Calculated properties

BaMnPF in P4/nmm, wavelength: 248 / HSE / refractive index at 248 nm on HSE06's bands 2.09 / birefringence at 248 nm on HSE06's bands 0.601